Computed values

formula & space group & case & method & m$_e$* [m0] \\
\hline
InAlO$_3$ & No. 8 & -1.5% uniaxial strain along [001] & PW91 & 0.25 \\
GaGe2SbS5 & - & sheet, on the lattice of ScGe2SbS5 & RPBE & 0.19 \\